Simulation summary

| compound | system | method | remark | minimum segregation energy over all sites, relative to a substitutional site in bulk RhAl (negative if bound) [eV] |
|---|---|---|---|---|
| S substituting for Rh at the Σ5 (310)[001] symmetric tilt grain boundary in RhAl with the CsCl structure | one solute atom per 0.84 nm² | DFT-PBEsol | not checked against measurements | -2.01 |